Computed values

Formula & System & Functional & Distance between Ta and its 4 nearest N neighbours [Å] \\
\hline
cubic BN & point defect $\mathrm{Ta_{B}}$, neutral defect with 2 unpaired electrons & HSE06 & 1.90 \\